A C_i center in monoclinic ordered CdSnSb0.5As1.5 (space group C2, no. 5) was studied in the study of a defect (r2SCAN+rVV10, against HSE06's band edges), where its mid-gap defect formation energy in the most favourable chemical-potential limit equals 4.10 eV and its formation energy of the interstitial with the Fermi level at midgap, referenced to the pure element equals 4.10 eV.

Zn replacing B in AgBO2 (space group Cc, #9) was studied in the study of a defect (r2SCAN, against HSE06's band edges), where its mid-gap defect formation energy in the most favourable chemical-potential limit equals 0.60 eV and its defect formation energy E_f (most stable site, EF at mid-gap, growth conditions favoring the defect) equals 0.60 eV.

Within the study of a defect (r2SCAN, against HSE06's band edges), a Co_i center in zinc blende GaN (space group F-43m, no. 216) is found to have a mid-gap defect formation energy in the most favourable chemical-potential limit of 4.48 eV and a formation energy of the interstitial with the Fermi level at midgap, referenced to the pure element of 4.37 eV.

Within the study of a defect (r2SCAN+rVV10, against HSE06's band edges), a Zn_i center in trigonal Cd2CaSb2 (space group P-3m1, no. 164) is found to have a mid-gap defect formation energy in the most favourable chemical-potential limit of 1.63 eV and a formation energy of the interstitial with the Fermi level at midgap, referenced to the pure element of 1.63 eV.

A Fe_Al center in monoclinic ordered Ga0.25Al0.75N (space group Pm, no. 6) was studied in the study of a defect (r2SCAN, against HSE06's band edges), where its mid-gap defect formation energy in the most favourable chemical-potential limit equals 1.47 eV.

Within the study of a defect (r2SCAN+rVV10, against HSE06's band edges), a Fe_i center in tetragonal ordered Mg0.5Cd0.5GeAs2 (space group I-4, no. 82) is found to have a mid-gap defect formation energy in the most favourable chemical-potential limit of 2.26 eV and a formation energy of the interstitial with the Fermi level at midgap, referenced to the pure element of 1.88 eV.

A Li_i center in orthorhombic Ga6Ca5O14 (space group Cmc21, no. 36) was studied in the study of a defect (r2SCAN, against HSE06's band edges), where its mid-gap defect formation energy in the most favourable chemical-potential limit equals -0.43 eV and its formation energy of the interstitial with the Fermi level at midgap, referenced to the pure element equals -2.03 eV.

Within the study of a defect (r2SCAN, against HSE06's band edges, with one trapped carrier's self-interaction removed), a Ni_i center in Ruddlesden–Popper Ti3Sr4O10 is found to have a mid-gap defect formation energy in the most favourable chemical-potential limit of 1.09 eV and a formation energy of the interstitial with the Fermi level at midgap, referenced to the pure element of 1.09 eV.